First-principles data

Q: What does PBEsol give for RaCaScNbO₆ in F4̄3m (remark: without LO-TO splitting)?
A: The ω_max(Γ) is 813 cm-1.

Q: What does PET-MAD-S 1.6 (machine-learned potential) give for AlB₄N₃P₂ in R3m (remark: without LO-TO splitting)?
A: The ω_max(Γ) is 1130 cm-1.

Task: estimate the PET-OMat-S (machine-learned potential) result for Mg₂Y₃In in P3̄m1 (remark: without LO-TO splitting).
Answer: ω_max(Γ) 221 cm-1

Q: What does MACE-MPA-0 (machine-learned potential) give for SrSnSe2 in Pmc21 (remark: without LO-TO splitting)?
A: The ω_max(Γ) is 166 cm-1.